Calculated properties

hydroxylated monoclinic HfO2(-111), with 2.3 terminal OH, 2.3 bridging OH and 2.3 H2O per nm², surface O atom (bonded to 3 Hf, and to Mo of the adsorbate; 1.3 Å below the adsorbate-free surface's top heavy atom) beside intact adsorbed MoO2Cl2, coverage 0.76 per nm² by r²SCAN on r²SCAN+rVV10 geometries (remark: a bond of the surface opens) => Bader charge of O (ground state) -1.27 e, Bader charge of O (with the core hole, counting its charge) -0.81 e